DFT results

| formula | space group | case | functional | remark | result |
|---|---|---|---|---|---|
| Mg2HgZnO4 | No. 99 | - | PBEsol | - | lowest optical-branch frequency at the BZ center (negative for an imaginary mode) 42.37 cm^-1 |
| BeTeO4 | I-4 | +1.8% shear strain between [100] and [001] | PBEsol | - | lowest optical-branch frequency at the BZ center (negative for an imaginary mode) 150.5 cm^-1; ε_∞ (isotropic average) 3.128; n_avg (long-wavelength limit, mean over directions) 1.769 |
| graphite (C) | No. 194 | - | rVV10 | doubtful | lowest optical-branch frequency at the BZ center (negative for an imaginary mode) -49.55 cm^-1 |
| CuPt-ordered GaP0.5As0.5 | - | +3% uniaxial strain along [0001] | GFN1-xTB (tight binding) | - | lowest optical-branch frequency at the BZ center (negative for an imaginary mode) 62.09 cm^-1 |
| ordered AlP0.625As0.375 | No. 6 | - | SevenNet-l3i5 (machine-learned potential) | - | lowest optical-branch frequency at the BZ center (negative for an imaginary mode) 66.54 cm^-1 |
| AlN | No. 187 | - | rev-vdW-DF2 | - | lowest optical-branch frequency at the BZ center (negative for an imaginary mode) -254.2 cm^-1 |
| ordered GaTe0.5S0.5 | No. 166 | - | PBE | - | lowest optical-branch frequency at the BZ center (negative for an imaginary mode) 60.05 cm^-1 |
| InGa2AsSb2 | No. 119 | - | PET-MAD-S 1.6 (machine-learned potential) | - | lowest optical-branch frequency at the BZ center (negative for an imaginary mode) 46.73 cm^-1 |
| Sr3SiSe | No. 156 | at 4 GPa | PET-OMat-S (machine-learned potential) | - | lowest optical-branch frequency at the BZ center (negative for an imaginary mode) 67.11 cm^-1 |
| Al2PN | No. 115 | at 2 GPa | PET-MAD-S 1.6 (machine-learned potential) | - | lowest optical-branch frequency at the BZ center (negative for an imaginary mode) 240.5 cm^-1 |
| MgSnS2 | No. 99 | - | rev-vdW-DF2 | - | lowest optical-branch frequency at the BZ center (negative for an imaginary mode) 68.06 cm^-1 |
| MgTaNbO6 | No. 113 | -1.6% uniaxial strain along [001] | PBEsol | - | lowest optical-branch frequency at the BZ center (negative for an imaginary mode) -46.38 cm^-1; ε_∞ (isotropic average) 5.512; n_avg (long-wavelength limit, mean over directions) 2.348; n_e − n_o 0.095 |